DFT results

Crystal & Space group & Case & Theory & Remark & Result \\
\hline
PdAuAg4 & C2/m & (100) surface, 17.0 Å film & HSE12 & doubtful: it includes the strain energy of another functional's geometry & specific surface energy 0.93 J/m^2 \\
Ca$_3$PdGa$_3$Ge$_2$ & P31m & Sn incorporated on the Ge sublattice, site fraction 1/6 & r²SCAN & - & ΔE$_{sub}$ 0.38 eV \\
Mg2Au4CuSn & R-3m & (10-10) surface, 6.6 Å film & vdW-DF2 & doubtful: it includes the strain energy of another functional's geometry & specific surface energy 0.44 J/m^2 \\
AuSn$_4$Sb$_3$ & Pmn2$_1$ & neutral Au-on-Sn antisite (site 1 of 3), 32-atom host supercell, chemical potentials taken from the elemental phases & HSE06 & doubtful: it includes the strain energy of another functional's geometry & defect formation energy 0.28 eV \\
Zr$_2$PdNi$_3$In$_2$ & P-4m2 & Ti incorporated on the Zr sublattice, site fraction 1/8 & r²SCAN+rVV10 & - & DOS within ~0.4 eV of E$_F$ 0.670 states/eV per atom \\
YNi$_2$Zn$_3$ & P6/mmm & neutral Y-on-Ni antisite, 36-atom supercell & r²SCAN & - & average outward relaxation of the first-neighbor shell around the defect 0.233 Å; max. displacement of host atoms 0.238 Å \\
ZrNiCuSi2 & I-4m2 & - & SevenNet-l3i5 (machine-learned potential) & - & heat of formation -0.67 eV/atom \\
Hg2Zn2S3Se & Cm & (010) surface, 4.0 Å film & r²SCAN & - & theoretical E$_g$^dir 2.357 eV \\
(010) NbVMo$_3$ surface & Cmcm & 15.6 Å slab & GGA-PBEsol & - & specific surface energy 3.29 J/m^2 \\
(010) HgZnS$_2$ surface & Pmc2$_1$ & 13.8 Å slab & TASK & - & electron affinity 3.92 eV \\
Hf$_2$Ti$_2$VN$_5$ & R-3m & - & MACE-MPA-0 (machine-learned potential) & - & Voigt–Reuss–Hill shear modulus 135.8 GPa; polycrystalline Young's modulus (Hill) 347.3 GPa; elastic constant C$_{11}$ 431.1 GPa; elastic constant C$_{12}$ 159.0 GPa; elastic constant C$_{13}$ 186.9 GPa; elastic constant C$_{33}$ 421.3 GPa \\
ScPd$_9$Ag$_2$ & P4/mmm & Au incorporated on the Ag sublattice, site fraction 1/8 & SG4 & doubtful: it includes the strain energy of another functional's geometry & ΔE$_{sub}$ -0.20 eV \\
Pd$_5$Al$_2$ & C2/c & - & BEEF-vdW & - & DOS within ~0.4 eV of E$_F$ 0.387 states/eV per atom \\
BaBr$_2$F$_8$ (barium tetrafluorobromate) & I-4 & neutral F vacancy defect (site 3 of 4), 44-atom supercell & r²SCAN & - & theoretical largest spacing between adjacent energy levels near the Fermi level 2.093 eV; theoretical energy of the lowest unoccupied state relative to the highest occupied state 1.513 eV \\
nevskite (bismuth monoselenide) & - & Nb incorporated on the Bi sublattice (site 1 of 3), site fraction 1/18 & r²SCAN+D3(BJ) & - & total spin magnetic moment of the cell 2.007 μ_B; highest spin moment of any atom 1.471 μ_B \\
Sc2CrMnCSi2 & Cm & - & r²SCAN & doubtful & net magnetic moment μ 0.04 μ_B/atom \\